Calculated properties

With SevenNet-0 (machine-learned potential), we obtain for the Mg-Zn-Cu compound Mg2ZnCu3 (R-3m) a volume of 14.8 Å³/atom.

With rigid-ion Morse (force field), we obtain for Ge3O8Sn (P2/m) a volume of 10.0 Å³/atom.

With DFT-PBEsol, we obtain for double antiperovskite I2Na6OS a volume of 24.2 Å³/atom.

Calculations on Rb2BiSbO4 (C2) (-1.5% uniaxial strain along [100]) with r²SCAN+SOC yield a volume of 21.1 Å³/atom.